First-principles data

Mn1 Na1 S2 in I-42d by r2SCAN → largest altermagnetic band splitting 0.20 eV, average altermagnetic spin splitting 0.039 eV, stabilization energy of the best altermagnetic state over the best non-altermagnetic state 10.4 meV per magnetic atom
NaMnF3 in Pnma by r2SCAN+U → largest altermagnetic band splitting 0.02 eV, average altermagnetic spin splitting 0.002 eV, stabilization energy of the best altermagnetic state over the best non-altermagnetic state 3.3 meV per magnetic atom
lithium cuprate (Li2CuO2) in C2/c by r2SCAN → largest altermagnetic band splitting 0.38 eV, average altermagnetic spin splitting 0.086 eV, stabilization energy of the best altermagnetic state over the best non-altermagnetic state 0.9 meV per magnetic atom